Computed values

SnZrSSe₃, freestanding sheet, uniaxially strained in-plane by +2%, normal to a shortest lattice vector, remaining dimensions unchanged by r²SCAN (remark: doubtful) → E_vac − E_CBM 5.87 eV
orthorhombic MoMg₂O₅ [Cmcm, no. 63], pressure: 15 GPa by BEEF-vdW → median of the energy distribution of optical transitions 4.890 eV
rhombohedral PtTi₃S₈ [R3̄m, no. 166] by PET-OMat-S+D3(BJ) (machine-learned potential) → lowest q = 0 optical phonon frequency ν_opt (minus sign if imaginary) -122.9 cm-1
hexagonal Sc₅Ge₃ [P6₃/mcm, no. 193], +1.6% [11̄00] uniaxial strain by HSE06 → cell volume per atom 20.3 A^3/atom